An In atom (bonded to 6 O at 2.04 to 2.45 Å) in InGaZnO4 with an amorphous structure (sample 4, generated by quenching, no defect introduced) was studied in r²SCAN with semicore states (remark: such values missed their lab check, which had only other elements; a learned potential made the glass), where its ¹¹⁵In quadrupolar coupling constant C_Q equals 86 MHz. Within transition-state theory on rev-vdW-DF2//r²SCAN+rVV10, the reaction O-H* + WCl5 → O-WCl4* + HCl at a full inhibitor layer of bis(dimethylamino)dimethylsilane (bound by SiMe2(NMe2)2 + H* → SiC4H12N* + C2H7N; 2.1 per nm²), less one molecule per cell, on amorphous SiO2 with 4.1 OH per nm² (1.45 nm² cell, gas at 10 Pa) (remark: not checked against measurements; one patch of a glass that a learned potential made; the reference layer relaxed to a lower form; the slab has a lower form; with estimated vibrations) is found to have a common logarithm of the net per-site reaction rate in s⁻¹ at 250 °C, competition from other reactions ignored of -2.9, a common logarithm of the net per-site reaction rate in s⁻¹ at 400 °C, competition from other reactions ignored of -2.4 and a common logarithm of the net per-site reaction rate in s⁻¹ at 550 °C, competition from other reactions ignored of -2.1.